## orthorhombic ordered Mg₀.₃₇₅Cd₀.₃₇₅Zn₀.₂₅O in Amm2, orthorhombic, neutral Zn-on-Mg antisite (ZnMg) (site 2 of 3), 32-atom host supercell
DD-r2SCANH results
calculated largest Eg near the Fermi energy: 2.864 eV
calculated energy gap between occupied and unoccupied states: 2.864 eV

## tetragonal Sc₄AuGa₃ in P4/mmm, tetragonal
HISS results
electronic density of states near the Fermi level (within about 0.4 eV): 0.416 states/eV per atom

## orthorhombic Y₄S₃O₄ in Amm2, orthorhombic, As substituting for O (AsO) (site 2 of 3), 1 of 12 replaced
CAM-B3LYP results
calculated energy gap between occupied and unoccupied states: 3.551 eV
net spin magnetization integrated over the cell: 1 Bohr magnetons
max. atomic spin moment ms: 0.486 Bohr magnetons

## monoclinic CsRbIn₂As₂O in Cm, monoclinic
PBEsol results
B0: 27 GPa

## monoclinic LaRuSi₂ in P2₁/m, monoclinic
rev-vdW-DF2 results
remark: doubtful: it includes the strain energy of another functional's geometry
ΔEf: -0.76 eV/atom

## monoclinic AlBrI₂ in Cm, monoclinic, neutral Al vacancy (VAl), 36-atom supercell, elemental reference states
rVV10 results
E_form: 3.86 eV

## tetragonal W₃Si₄ in I4/mmm, tetragonal, Zn substituting for Si (ZnSi) (10-fold site), 2.78% Zn doping
r²SCAN results
a-axis length: 3.182 Å
c lattice constant: 19.03 Å
average distance from the dopant site to its 10 nearest neighbors: 2.632 Å
relative change in volume per atom: 0.145 %

## In2GaAsSb2 in I-4m2, (100) surface, 6.6 Å film
PBEsol results
specific surface energy: 0.53 J/m^2

## CoPt, slab model of the (001) surface, thickness: approx. 7 Å
r²SCAN results
calculated bandgap: 0.00 eV

## cubic YbNi₄Au in F-43m, cubic, neutral Ni vacancy (VNi), 24-atom host supercell
PBEsol+SOC results
remark: doubtful; 4f moments left out
electronic density of states near the Fermi level (within about 0.4 eV): 1.375 states/eV per atom
net spin magnetization integrated over the cell: 3.958 Bohr magnetons
max. atomic spin moment ms: 0.333 Bohr magnetons
magnitude of the largest atomic orbital magnetic moment: 0.039 Bohr magnetons

## B2 RuAl, vanadium substituting for Ru, 1 of 16 replaced
BEEF-vdW results
remark: doubtful: it includes the strain energy of another functional's geometry
substitutional energy: 0.66 eV

## tetragonal ScRu₄Sn₆ in I-42m, tetragonal, (001) face, t_film = 14.6 Å
optB86b-vdW results
electronic density of states near the Fermi level (within about 0.2 eV): 0.526 states/eV per atom

## monoclinic AgTl₂CrCl₆ in C2/m, monoclinic, (010) face, t_film = 10.3 Å
PBEsol results
specific surface energy: 0.18 J/m^2

## tetragonal CuInSn in P4₂/mmc, tetragonal, (101) face, t_film = 14.6 Å
r²SCAN results
remark: doubtful
electronic density of states near the Fermi level (within about 0.2 eV): 0.353 states/eV per atom

## monoclinic ordered Mg₀.₅Zn₀.₅S₀.₅Se₀.₅ in Cm, monoclinic, Cu substituting for Zn (CuZn) (site 1 of 3), 1 of 9 replaced
PET-OMat-S (machine-learned potential) results
substitutional energy: 1.36 eV

## monoclinic Ir₃Pt in C2/m, monoclinic, Ag substituting for Pt (AgPt), 1 of 9 replaced
vdW-DF2 results
electronic density of states near the Fermi level (within about 0.4 eV): 1.081 states/eV per atom

## rock-salt SrO in Fm-3m, cubic, As substituting for O (AsO), 1 of 16 replaced
r²SCAN results
a-axis length: 5.259 Å
average distance from the dopant site to its 6 nearest neighbors: 2.841 Å
relative change in volume per atom: 5.292 %

## trigonal Sn₂GeS₃Se₃ in P3m1, trigonal, neutral Ge-on-Sn antisite (GeSn) (site 2 of 2), 36-atom host supercell
HSE06+D3(BJ) results
calculated largest Eg near the Fermi energy: 0.868 eV
calculated energy gap between occupied and unoccupied states: 0.868 eV

## orthorhombic Y₂GeAs in Cmcm, orthorhombic, (001) face, t_film = 6.0 Å
PBEsol results
vacuum work function: 3.32 eV

## tetragonal MgAu₆ in P4/mmm, tetragonal, neutral Mg vacancy (VMg), 28-atom host supercell
r²SCAN results
average outward relaxation of the first-neighbor shell around the defect: -0.032 Å
largest host-atom relaxation distance: 0.079 Å

## orthorhombic ordered W₀.₂₅Mo₀.₇₅C in Pmn2₁, orthorhombic, (100) face, t_film = 5.8 Å
PBEsol results
vacuum work function: 4.42 eV

## tetragonal HfZr₃VN₅ in I4mm, tetragonal
PBEsol results
remark: not the ground state
atomic volume: 11.2 Å3/atom

## monoclinic Ag₆Al in C2/m, monoclinic, (001) face, t_film = 12.6 Å
r²SCAN results
calculated bandgap: 0.00 eV

## tetragonal FeAlGe in I4mm, tetragonal, Sn substituting for Ge (SnGe), 1 of 9 replaced
r²SCAN results
electronic density of states near the Fermi level (within about 0.4 eV): 0.184 states/eV per atom
spin polarization P close to the Fermi level: 82.05 %
net spin magnetization integrated over the cell: 9 Bohr magnetons
max. atomic spin moment ms: 1.340 Bohr magnetons

## tetragonal Y₆ZnGeN₈ in P-42m, tetragonal
LC-ωPBE results
calculated largest Eg near the Fermi energy: 6.451 eV
calculated energy gap between occupied and unoccupied states: 6.451 eV

## hexagonal ZnTe in P6₄22, hexagonal, (11-20) face, t_film = 11.4 Å
HSE06 results
ionization potential: 5.28 eV
experiment: ZnTe (F-43m): ionisation energy = 5.79 eV

## Ce2Ni2Al3Si5 in Cm
LDA results
remark: doubtful: it includes the strain energy of another functional's geometry
mixing energy relative to CeNiAl₄ and CeNiSi₄ in the Cmcm structure: -41.81 meV/atom

## hexagonal CrMoRu₆ in P-6m2, hexagonal
LDA results
electronic density of states near the Fermi level (within about 0.4 eV): 1.002 states/eV per atom

## MnAl in P4/mmm, Pt substituting for Al, 1 in 16
r²SCAN results
remark: doubtful: it includes the strain energy of another functional's geometry
substitutional energy: -0.74 eV

## HgZn2Te3 in Cm, neutral Te-on-Hg antisite, 30-atom cell, from the pure elements
PBEsol results
E_form: 1.79 eV

## tetragonal Ca₃SnSe₄ in P4/mmm, tetragonal, (110) face, t_film = 5.9 Å
LDA results
remark: doubtful: it includes the strain energy of another functional's geometry
specific surface energy: 0.49 J/m^2

## tetragonal RaMnSbF in P4/nmm, tetragonal, (100) face, t_film = 9.0 Å
HSE03 results
remark: not the ground state
total magnetic moment per atom: 1.00 μB/atom